According to PBEsol, Ti5NiBSi2 (space group Amm2) has a density of electronic states g(E) within roughly 0.4 eV on either side of the Fermi level of 0.921 states/eV per atom.

At the PBEsol level, neutral Ni(Fe) in L10 NiFe (space group P4/mmm) (32-atom supercell) shows a density of electronic states g(E) within roughly 0.4 eV on either side of the Fermi level of 0.816 states/eV per atom, a spin polarization near EF of -32.65 %, a net magnetic moment of the simulation cell (spin only) of 49.35 Bohr magnetons and a largest local magnetic moment (spin contribution) of 2.637 Bohr magnetons.